Simulation summary

## SrCaAg2 in Pmma
BEEF-vdW results
N(E) within ~0.4 eV of E_F: 0.576 states/eV per atom

## tetragonal TaNb₁₄Mo in P4/mmm, tetragonal, neutral Nb-site vacancy (V_Nb) (site 4 of 5), supercell size: 32 atoms
r2SCAN+SOC results
N(E) within ~0.4 eV of E_F: 1.184 states/eV per atom

## rhombohedral Zr₂VFe₃ in R-3m, rhombohedral, Fe-site Mn (Mn_Fe), 1 out of 12
DFT (PBEsol) results
N(E) within ~0.4 eV of E_F: 1.007 states/eV per atom
spin polarization near the Fermi level: -17.86 %
net spin magnetisation per cell: 7.813 Bohr magnetons
highest spin magnetic moment among all atomic sites: 1.381 Bohr magnetons

## tetragonal FeRh₄ZnIn₂ in P4/mmm, tetragonal, In-site Sn (Sn_In) (site 1 of 2), 12.5% Sn-doped
DFT (r2SCAN) results
N(E) within ~0.4 eV of E_F: 0.345 states/eV per atom
spin polarization near the Fermi level: -32.03 %
net spin magnetisation per cell: 18.2 Bohr magnetons
highest spin magnetic moment among all atomic sites: 3.507 Bohr magnetons

## PtPdSi in P4/nmm, neutral Pt-on-Pd antisite, 24-atom cell
MGGAC results
N(E) within ~0.4 eV of E_F: 0.196 states/eV per atom

## tetragonal Ta₅Ru in P4/mmm, tetragonal, Ru-site Mn (Mn_Ru), 1 out of 4
DFT (PBEsol) results
N(E) within ~0.4 eV of E_F: 0.787 states/eV per atom

## trigonal SnGeSe₃ in P-31m, trigonal
rev-vdW-DF2 results
N(E) within ~0.4 eV of E_F: 0.361 states/eV per atom

## hexagonal CaIn₃ in P6₃/mmc, hexagonal, neutral B interstitial (Bᵢ), supercell size: 24 atoms
DFT (r2SCAN) results
N(E) within ~0.4 eV of E_F: 0.449 states/eV per atom

## hexagonal Zr₅Ge₃O in P6₃/mcm, hexagonal
hybrid DFT (HSE06) results
N(E) within ~0.4 eV of E_F: 0.345 states/eV per atom

## tetragonal Ba₂CaRuO₆ in I4/m, tetragonal
SOGGA results
remark: not the ground state
N(E) within ~0.4 eV of E_F: 0.414 states/eV per atom
spin polarization near the Fermi level: 57.67 %
highest spin magnetic moment among all atomic sites: 1.169 Bohr magnetons

## Fe2PtPd in P2/m
DFT (r2SCAN) results
N(E) within ~0.4 eV of E_F: 0.617 states/eV per atom
spin polarization near the Fermi level: -59.55 %
highest spin magnetic moment among all atomic sites: 3.290 Bohr magnetons

## orthorhombic AgS₂ in Fmmm, orthorhombic
DFT-LDA results
N(E) within ~0.4 eV of E_F: 0.168 states/eV per atom